DFT results

A neutral Te vacancy in Sc5Ge2Te2 [Cmce] (36-atom cell) was studied in HISS, where its near-Fermi-level density of states (DOS, window half-width ≈ 0.4 eV) equals 0.663 states/eV per atom.

Within HISS, the (110) surface of GdPtSi [I41md] (4.3 Å film) is found to have a work function Φ of 3.63 eV.